First-principles data

| formula | space group | method | polycrystalline longitudinal elastic wave velocity vl [km/s] | polycrystalline shear wave velocity [km/s] | Debye characteristic temperature from elastic data [K] |
|---|---|---|---|---|---|
| AlAcLi₂Te₂SeS | #8 | PBEsol | 3.605 | 1.997 | 227.9 |
| Rh₉VHf₂ | #164 | PBEsol | 5.866 | 3.298 | 450.4 |
| AuIrV₆ | #200 | MACE-MPA-0 (machine-learned potential) | 5.346 | 2.786 | 385.2 |
| ordered In₀.₅Ga₀.₅SbO₄ | #2 | HSE06 | 7.045 | 3.874 | 569.9 |
| GaRhRuSc | #216 | PET-OMat-S (machine-learned potential) | 5.384 | 2.804 | 377.4 |
| ordered TaW₀.₅Mo₀.₅ | #216 | EAM (force field) | 4.806 | 2.492 | 324.7 |
| AlGa₂As₂P | #8 | PET-OMAD-S+D3(BJ) (machine-learned potential) | 5.318 | 2.942 | 352.4 |
| NiRh3Al8 | Pm-3m | PET-OMat-S (machine-learned potential) | 5.622 | 2.264 | 300.0 |